Computed values

Lu2Zn2O5 (P63/mmc)
functional: r2SCAN
crystal density: 7.69 g/cm3
signed distance to the hull of all other phases (positive above): 166 meV atom⁻¹
atomisation energy per atom: 5.57 eV atom⁻¹

Cd3BeTe4 (Cmc21, no. 36)
functional: HSE06
magnetic moment per atom: 0.0 μB/atom